Calculated properties

When monoclinic ordered Hf₀.₅Ti₀.₅NiSi₂ in Pm, #6 (+1% uniaxial strain along [100]) is calculated with MACE-MPA-0 (machine-learned potential), the energy relative to the unstrained cell is 0.668 meV/atom and the uniaxial stress, positive in tension is 1.516 GPa.
When In3P2Sb in Imm2 is calculated with r2SCAN0, the calculated band gap is 1.4 eV.